Simulation summary

a-Ga-Zn-O (cation ratio Ga:Zn = 5:1), Ga atom (bonded to 4 O at 1.83 to 1.90 Å) (the highest in coupling of 3 such), melt-quench model no. 7, without defects | r2SCAN (remark: such values missed their lab check; a learned potential made the glass) | quadrupole coupling C_Q of ⁷¹Ga 19.9 MHz | field-gradient asymmetry η 0.43
non-crystalline In–Ga–Zn oxide with [In]:[Ga]:[Zn] = 1:4:1, Ga atom (bonded to 6 O at 1.96 to 2.07 Å), melt-quench model no. 5, without defects | r2SCAN (remark: such values missed their lab check; a learned potential made the glass; the sign means little, as η is near 1) | quadrupole coupling C_Q of ⁷¹Ga -8.3 MHz | field-gradient asymmetry η 0.91